Compound & Symmetry & System & Theory & Remark & Surface energy [J/m²] \\
\hline
(0 1 0) potassium bisulfide surface & P21/m & 4.9 Å slab & DFT (PBEsol) & - & 0.22 \\
TiAg intermetallic & P4/nmm & (1 1 0) face, 6.0 Å slab & DFT (r2SCAN) & doubtful: it includes the strain energy of another functional's geometry & 1.80 \\
gallium aluminum carbide (Ga2Al2C3) & R-3m & (11-20) face, 6.7 Å slab & PET-MAD-S 1.6 (machine-learned potential) & - & 1.78 \\
(1 0 0) rutile germanium oxide surface & - & 6.6 Å slab & PBE+D3 & doubtful: it includes the strain energy of another functional's geometry & 1.08 \\